Calculated properties

With r²SCAN, we obtain for a Ga atom (with a share of the trapped electrons; neighbours O at 1.90, 1.90, 1.93 and 1.95 Å; nearest metal In at 2.96 Å; 1.85 Å from the defect) at an O vacancy (charge 0; the missing O was bonded to 3 In and 1 Ga; nearest metals In at 1.7 Å, Ga at 1.8 Å, In at 2.2 Å, In at 2.6 Å and Ga at 3.0 Å) in indium gallium oxide (amorphous, 1 In per 1 Ga) (remark: a learned potential made the glass) a sphere-projected s population difference for the same atom (defective minus defect-free) of 0.06. With r²SCAN, we obtain for an In atom (with a share of the trapped electrons; neighbours O at 2.19, 2.23, 2.27 and 2.29 Å; nearest metal In at 3.10 Å; 3.23 Å from the defect) at interstitial H (charge -1; as a hydroxyl; nearest metals In at 2.7 Å, In at 2.8 Å, Zn at 2.9 Å, In at 3.2 Å and In at 3.3 Å) in non-crystalline In–Ga–Zn oxide with [In]:[Ga]:[Zn] = 10:1:1 (remark: a learned potential made the glass; it may ionize in a larger cell; metals trap two of the electrons, and in HSE06 such forms are almost never as stable as charge +1) a sphere-projected s population difference for the same atom (defective minus defect-free) of 0.10. With r²SCAN, we obtain for an In atom (with a share of the trapped electrons; neighbours O at 2.24, 2.24, 2.27, 2.35 and 2.36 Å; nearest metal In at 2.97 Å; 2.15 Å from the defect) at an O vacancy (charge 0; the missing O was bonded to 4 In; nearest metals In at 1.6 Å, In at 2.2 Å, In at 2.2 Å, In at 2.6 Å and In at 3.6 Å) in indium gallium oxide (amorphous, 2 In per 1 Ga) (remark: a learned potential made the glass) a sphere-projected s population difference for the same atom (defective minus defect-free) of 0.09. With r²SCAN, we obtain for a Zn atom (with a share of the trapped electrons; neighbours O at 1.98, 2.02 and 2.11 Å; nearest metal In at 2.62 Å; 1.27 Å from the defect) at an O vacancy (charge 0; the missing O was bonded to 2 In and 1 Zn; nearest metals Zn at 1.3 Å, In at 2.1 Å, In at 2.2 Å, Ga at 2.9 Å and Ga at 3.0 Å) in non-crystalline In–Ga–Zn oxide with [In]:[Ga]:[Zn] = 2:1:3 (remark: a learned potential made the glass) a sphere-projected s population difference for the same atom (defective minus defect-free) of 0.08. With r²SCAN, we obtain for a Zn atom (with a share of the trapped electrons; neighbours O at 1.99, 2.02 and 2.13 Å; nearest metal Zn at 2.50 Å; 1.62 Å from the defect) at an O vacancy (charge 0; the missing O was bonded to 1 In and 2 Zn; nearest metals Zn at 1.6 Å, Zn at 1.6 Å, In at 2.1 Å, Zn at 2.8 Å and In at 3.0 Å) in non-crystalline In–Ga–Zn oxide with [In]:[Ga]:[Zn] = 1:1:2 (remark: a learned potential made the glass) a sphere-projected s population difference for the same atom (defective minus defect-free) of 0.06. With r²SCAN, we obtain for a Ga atom (with a share of the trapped electrons; neighbours O at 1.91, 1.91 and 1.98 Å; nearest metal In at 2.68 Å; 2.96 Å from the defect) at interstitial H (charge -1; as a hydroxyl; nearest metals Ga at 2.4 Å, Zn at 2.4 Å, In at 2.7 Å, Ga at 3.0 Å and Ga at 3.0 Å) in non-crystalline In–Ga–Zn oxide with [In]:[Ga]:[Zn] = 1:3:2 (remark: a learned potential made the glass; metals trap two of the electrons, and in HSE06 such forms are almost never as stable as charge +1) a sphere-projected s population difference for the same atom (defective minus defect-free) of 0.13. With r²SCAN, we obtain for a Zn atom (with a share of the trapped electrons; neighbours O at 1.91 and 1.97 Å; nearest metal Ga at 2.41 Å; 2.61 Å from the defect) at interstitial H (charge -1; as a hydroxyl; nearest metals Zn at 2.4 Å, Ga at 2.5 Å, Ga at 2.6 Å, Zn at 2.6 Å and Ga at 2.9 Å) in amorphous Ga-Zn oxide (Ga:Zn = 1:1) (remark: a learned potential made the glass; metals trap two of the electrons) a sphere-projected s population difference for the same atom (defective minus defect-free) of 0.10. Calculations on an In atom (with a share of the trapped electrons; neighbours O at 2.08, 2.11, 2.26 and 2.34 Å; nearest metal Ga at 2.62 Å; 5.64 Å from the defect) at interstitial H (charge -1; as a hydroxyl; nearest metals Zn at 2.4 Å, Ga at 2.4 Å, Ga at 2.4 Å, Ga at 2.5 Å and Ga at 2.7 Å) in non-crystalline In–Ga–Zn oxide with [In]:[Ga]:[Zn] = 1:4:1 with r²SCAN (remark: a learned potential made the glass; metals trap two of the electrons, and in HSE06 such forms are almost never as stable as charge +1; includes a lasting rearrangement of the glass) yield a sphere-projected s population difference for the same atom (defective minus defect-free) of 0.10.